1. trigonal CeMgInCl6 [P-31c, trigonal]: r²SCAN+U magnetisation 0.041 T
2. Na3TiF6 [P21/c]: r²SCAN+U magnetisation 0.092 T
3. monoclinic UTi2O6 [C2/m, monoclinic]: r²SCAN+U magnetisation 0.21 T
4. cubic Eu3S4 [I-43d, cubic]: DFT (r2SCAN) magnetisation 1.40 T, spin polarisation at Fermi level 100 %
5. monoclinic CsTl2MnI8 [P2/m, monoclinic]: r²SCAN+U+rVV10 magnetisation 0.12 T, spin polarisation at Fermi level 24 %
6. tetragonal Fe4Ni15Zn [P4/mmm, tetragonal]: DFT (r2SCAN) magnetisation 1.20 T, spin polarisation at Fermi level -44 %
7. Sr4CaYCu4Co2O14 [C2/m]: r²SCAN+U magnetisation 0.27 T, spin polarisation at Fermi level 46 %
8. monoclinic Hf2CoNi6 [C2/m, monoclinic]: DFT (r2SCAN) magnetisation 0.24 T, spin polarisation at Fermi level -28 %
9. tetragonal EuOsRhSi2 [I-4m2, tetragonal]: DFT (r2SCAN) magnetisation 0.92 T, spin polarisation at Fermi level 40 %
10. orthorhombic CsPdNpSe3 [Cmcm, orthorhombic]: r²SCAN+rVV10 magnetisation 0.16 T, spin polarisation at Fermi level 37 %
11. orthorhombic Fe5Pt6Ge [Immm, orthorhombic]: DFT (r2SCAN) magnetisation 1.22 T, spin polarisation at Fermi level -58 %
12. tetragonal Sr2CuPtO6 [I4/m, tetragonal]: DFT (r2SCAN) magnetisation 0.29 T, spin polarisation at Fermi level -99 %